{"formula": "bare Mo(110)", "case": "surface Mo atom (bonded to 10 Mo, and to N of the adsorbate; 0.2 Å above the adsorbate-free surface's top heavy atom; one of 2 alike) beside intact adsorbed Ti(NMe2)4, coverage 0.89 per nm²", "xc": "r²SCAN ΔSCF on r²SCAN+rVV10 geometries", "remark": "its lab check passed, but had no case like this", "BE(Mo 3d5/2) relative to the Fermi edge with single-line experimental calibration [eV]": 227.85, "XPS chemical shift of Mo 3d5/2 from the substrate component [eV]": -0.05, "Mo 3d5/2 XPS shift due to initial-state effects, measured from the substrate's own peak [eV]": 0.05, "relaxation contribution to the Mo 3d5/2 chemical shift with respect to the substrate peak [eV]": -0.10}